Simulation summary

rock salt magnesium selenide, Ir_Mg center, 1 out of 16 by WC -> net magnetic moment of the simulation cell (spin only) 0.926 Bohr magnetons, maximum atom-resolved spin moment 0.453 Bohr magnetons
scheelite gadolinium orthovanadate, S_O center, 1 out of 16 by optPBE-vdW -> net magnetic moment of the simulation cell (spin only) 28 Bohr magnetons, maximum atom-resolved spin moment 6.772 Bohr magnetons
stannite Cu2HgSnSe4, Rh_Cu center, 1 out of 8 by PBEsol (remark: doubtful: the moment doesn't fit the electron count, so bands are partly filled on this k-mesh) -> net magnetic moment of the simulation cell (spin only) 0.519 Bohr magnetons, maximum atom-resolved spin moment 0.208 Bohr magnetons
cubic KLi3Ta4O12 (space group Im-3), Ge_Ta center, 1 out of 8 by LDA -> net magnetic moment of the simulation cell (spin only) 1 Bohr magnetons, maximum atom-resolved spin moment 0.108 Bohr magnetons
ilmenite NiTiO3 (space group R-3), Mn substituting for Ti, 7.14% Mn by r2SCAN (remark: not the ground state) -> net magnetic moment of the simulation cell (spin only) 31 Bohr magnetons, maximum atom-resolved spin moment 2.713 Bohr magnetons
triclinic CsHS2O7 (space group P-1), N_O center (site 7 of 7), 1 out of 28 by vdW-DF2 -> net magnetic moment of the simulation cell (spin only) 1.003 Bohr magnetons, maximum atom-resolved spin moment 0.474 Bohr magnetons
trigonal MgZn2Se2Te (space group P3m1), Bi_Se center (site 4 of 4), 1 out of 12 by SOGGA (remark: doubtful) -> net magnetic moment of the simulation cell (spin only) 0.245 Bohr magnetons, maximum atom-resolved spin moment 0.058 Bohr magnetons
orthorhombic CuSiO3 (copper(II) metasilicate) (space group Pmma), Cd_Cu center, 1 out of 8 by r²SCAN+rVV10 (remark: not the ground state) -> net magnetic moment of the simulation cell (spin only) 7 Bohr magnetons, maximum atom-resolved spin moment 0.727 Bohr magnetons
scheelite-type SrMoO4 (space group I41/a), Sb substituting for Mo, 1 in 4 by LDA -> net magnetic moment of the simulation cell (spin only) 1 Bohr magnetons, maximum atom-resolved spin moment 0.147 Bohr magnetons
Ti3InN (space group Pm-3m), Ca substituting for In, 1 in 8 by r²SCAN+D3(BJ)-ATM (remark: doubtful) -> net magnetic moment of the simulation cell (spin only) 2.926 Bohr magnetons
triclinic Li3VOF5 (space group P1), Sc_V center, 1 out of 4 by r²SCAN+rVV10 -> net magnetic moment of the simulation cell (spin only) 2 Bohr magnetons, maximum atom-resolved spin moment 0.609 Bohr magnetons
SiS2 (silicon(IV) sulfide), Ga_Si center in a sheet, 11.1% Ga doping by r2SCAN (remark: doubtful) -> net magnetic moment of the simulation cell (spin only) 0.500 Bohr magnetons, maximum atom-resolved spin moment 0.039 Bohr magnetons